DFT results

| crystal | symmetry | case | functional | remark | result | expt. |
|---|---|---|---|---|---|---|
| CeIrAlH2 | P63/mmc, no. 194 | neutral C interstitial defect (C_i), 30-atom cell | r2SCAN meta-GGA | doubtful | total spin moment ms of the cell 5.642 Bohr magnetons | - |
| CuSbSe(010) slab | Pnma, no. 62 | 8.2 Å film | r²SCAN+D3(BJ) | - | vacuum work function 4.95 eV | - |
| Ge4Si9C | Cm, no. 8 | neutral Ge vacancy (V_Ge) (next to 1 Ge and 3 Si), 28-atom cell, from the pure elements | AM05 | doubtful: it includes the strain energy of another functional's geometry | defect formation enthalpy ΔHf 2.32 eV | - |
| AlB2(11-20) slab | P6/mmm, no. 191 | 9.0 Å film | vdW-DF3-opt2 | - | vacuum work function 4.88 eV | - |
| Fe4CoSi | P4/mmm, no. 123 | - | MACE-MPA-0 (machine-learned potential) | - | formation energy -0.16 eV atom⁻¹ | - |
| TiNbTa4Ni2Al16 | Fmm2, no. 42 | - | SevenNet-0 (machine-learned potential) | - | bulk elastic modulus 131 GPa | - |
| Ba2ScRuO6 | Fm-3m, no. 225 | La-on-Ba substitution (La_Ba), 1 in 6 | DFT (PBEsol) | not the ground state | highest spin moment of any atom 1.468 Bohr magnetons | - |
| Zn5Se3Te2(11-20) slab | R3m, no. 160 | 8.2 Å film | SCAN+rVV10 | - | calculated Eg (direct) 2.062 eV | - |
| Pb2HgO2Cl2(010) slab | C2/m, no. 12 | 3.9 Å film | HSE06 hybrid DFT | - | calculated band gap 4.02 eV | - |
| 1T-SnSe2 | P-3m1 | - | GW (G0W0 from r²SCAN) | - | calculated largest eigenvalue gap in the neighborhood of the Fermi level 1.326 eV; calculated energy gap between occupied and unoccupied states 1.326 eV | band gap 0.97 eV (trigonal, indirect) |
| Ti4Fe2As3 | Amm2 | - | DFT (PBEsol) | - | magnetic moment 0.24 μB per atom | - |
| Sc2Bi2Sb2Te9 | Cm, no. 8 | - | r²SCAN+D3(BJ) | - | calculated Eg (direct) 0.894 eV | - |
| Mg2GaAl2(100) slab | P2/m, no. 10 | 13.0 Å film | rMS-RPBEl | - | mean density of states in a window of roughly ±0.2 eV centred on EF 0.396 states/eV per atom | - |
| Ga7N3SbAs3 | R3 | - | DFT (PBEsol) | - | Ga7N3As4–Ga7N3Sb4 mixing energy (R3 endmembers as reference) 14.59 meV/atom | - |
| Mg3Sc2Au2Zn | P-4m2, no. 115 | - | rVV10 | - | mean density of states in a window of roughly ±0.4 eV centred on EF 0.532 states/eV per atom | - |
| AuNiSb | F-43m, no. 216 | - | DFT (PBEsol) | - | C44 19.49 GPa; isotropic Poisson ratio (VRH) 0.420; polycrystalline longitudinal sound velocity 3.665 km s⁻¹; transverse elastic wave velocity in the polycrystal 1.358 km s⁻¹; Debye temperature from elastic wave velocities 175.3 K | - |
| AgIBr2(100) slab | C2/m, no. 12 | 11.0 Å film | sX-LDA | - | calculated band gap 1.26 eV | - |
| Bi2SeS3 | Cm | - | PET-OMAD-S+D3(BJ) (machine-learned potential) | - | average volume per atom 22.5 Å3/atom | - |
| Ba2MgZn3Al4 | P-4m2 | neutral Zn-on-Al antisite (site 1 of 3), 30-atom cell | DFT (PBEsol) | - | mean density of states in a window of roughly ±0.4 eV centred on EF 0.555 states/eV per atom | - |
| Nb6C5N | P-31m, no. 162 | neutral N on the C site (N_C) (site 3 of 3), 36-atom cell | r2SCAN meta-GGA | - | average outward displacement of the defect's nearest neighbors 0.010 angstrom; maximum change in position of a host atom 0.028 angstrom | - |
| TaWS2Se2 | Cm, no. 8 | 2D slab, 1 layer | r²SCAN+SOC | doubtful | vacuum work function 5.84 eV | - |
| Nb6C3N | R3 | neutral C-on-N antisite, 40-atom cell, from the pure elements | MS-PBEl | doubtful: it includes the strain energy of another functional's geometry | defect formation enthalpy ΔHf 1.02 eV | - |
| ScZrPd4Ga2 | P-6m2, no. 187 | - | r2SCAN meta-GGA | - | mean density of states in a window of roughly ±0.4 eV centred on EF 0.536 states/eV per atom | - |
| CaIrCoSi2 | I-4m2 | - | HSE06 hybrid DFT | doubtful: it includes the strain energy of another functional's geometry | formation energy -0.73 eV atom⁻¹ | - |